[rev-vdW-DF2] C2H5 adsorbed on Si-terminated tetragonal WSi2(112): net QTAIM charge on the adsorbate = -0.61 e, work-function difference between the surface with and without the adsorbate, one adsorbate per 1.24 nm² = -0.22 eV, largest harmonic frequency of the adsorbed species = 2997 1/cm
[rev-vdW-DF2] SiH2N(CH3)2 on the Sc/Si-terminated ScSi(010) surface (c < a < b setting) (remark: the program warned about an electronic state): net QTAIM charge on the adsorbate = -0.73 e, work-function difference between the surface with and without the adsorbate, one adsorbate per 1.16 nm² = 0.37 eV, largest harmonic frequency of the adsorbed species = 3003 1/cm
[scalar-relativistic CCSD(T)] two-atom system of uncharged Cu and Rh in free space, lowest electronic state found, head-on collision, by centre-of-mass energy (remark: not checked against measurements): closest-approach distance at 1000 eV = 0.608 Å, closest-approach distance at 3000 eV = 0.4369 Å
[r2SCAN meta-GGA] near-interfacial oxygen vacancy in the Si4O5N2/Si(001) system, 4.7 Å into the amorphous Si4O5N2 from interface 1, total charge 0, reaction: among the atoms of Si-Si + H2, a step that breaks H-H and forms Si-H and Si-H (remark: one path at one site in one model; a more direct path may be much lower; may include a change elsewhere in the stack; not checked against measurements): apparent reaction barrier measured from the isolated neutral site and gaseous H2 = 1.28 eV
[r2SCAN meta-GGA] wurtzite GaN in P63mc, interstitial Pt, net spin 1 μB at charge +1 and 0 μB at charge 0 (remark: such energies were too low in their lab check): vertical luminescence energy for conduction-band electron capture, initial defect charge +1 = 1.13 eV, vertical optical ionization energy, electron to the conduction band, initial charge state 0 = 2.16 eV, photon energy of vertical emission on hole capture at charge 0, if radiative = 0.21 eV, vertical valence-band-to-defect transition energy, initial charge +1 = 1.24 eV
[ωB97M-V/SMD//B3LYP-D4] aqueous cleavage of the B-O bond of B(OH)2-OPO(OH)2 (a cluster model of borophosphosilicate glass) by HF2⁻, 3 further explicit waters, etchant at 1 mol/L, associative path (remark: this method missed its lab check; the change with temperature is unreliable): Gibbs energy of activation at 80 °C taken as the largest increase from the reactants or any preceding minimum = 34.5 kJ/mol, log10 of the pseudo-first-order Eyring rate constant per bond in s⁻¹ at 80 °C and 1 mol/L etchant = 7.8
[HSE06 hybrid DFT] interstitial H near the interface of SiO2 on Si(001) under 1.5% biaxial tension, 5.5 Å into the amorphous SiO2 from interface 1, bonded to 1 O at charge +1, bonded to 1 Si at charge -1 (remark: one site in one model; this method missed its lab check): effective correlation energy U for defect charge q = 0 = -1.51 eV
[HSE06 hybrid DFT] scandium-doped wurtzite GaN (50% of cation sites) with dopants only in alternate basal planes, stress-free, Ga24Sc24N48 cell (remark: not checked against measurements): c-axis longitudinal speed of sound under open-circuit conditions = 7.11 km s⁻¹
[ωB97X-D3(BJ)] the transition state of the gas-phase protolysis MoO2Cl2 + CH3OH → MoO2(CH3O)Cl + HCl, singlet path: r(Mo–Cl) for the bond being broken = 2.76 Å, Mayer bond index of the breaking Mo···Cl bond = 0.44, r(H–O) for the bond being broken = 1.30 Å, Mayer bond index of the breaking H···O bond = 0.30, d(Mo–O) of the forming bond = 1.98 Å, Mo–O Mayer bond order (forming bond) = 0.63
[r2SCAN+rVV10//rev-vdW-DF2] reaction Ni(tmeda)(C2H5)Cl* → Ni(tmeda)(C2H4)Cl* + H* on Al/Ni-terminated NiAl(110), tmeda: tetramethylethylenediamine (remark: the same calculation in rev-vdW-DF2 missed its lab check): activation barrier relative to the adsorbed reactant = 1.33 eV
[r2SCAN+rVV10] SiMeCl3 adsorbed on amorphous SiO2 with 4.1 OH per nm², coverage 0.69 per nm², intact (remark: one small patch, and a learned potential made the glass; the surface is metastable, as it has a lower form): E_def,surf = 0.02 eV, deformation energy of the adsorbate = 0.01 eV, interaction energy between the deformed adsorbate and the deformed surface = -0.73 eV, non-local dispersion part of the adsorption energy = -0.40 eV
[transition-state theory on rev-vdW-DF2//r2SCAN+rVV10] bare W(110), reaction HfCl4 → HfCl3* + Cl*, 1.13 nm² cell, gas at 10 Pa (remark: this method missed its lab check on sticking probabilities; other bonds change too; the product can fall back, so it assumes a further step that takes 1 s): common logarithm of the net per-site reaction rate in s⁻¹ at 150 °C, competition from other reactions ignored = -1.3, common logarithm of the net per-site reaction rate in s⁻¹ at 250 °C, competition from other reactions ignored = -1.1, common logarithm of the net per-site reaction rate in s⁻¹ at 350 °C, competition from other reactions ignored = -1.0, common logarithm of the net per-site reaction rate in s⁻¹ at 450 °C, competition from other reactions ignored = -0.9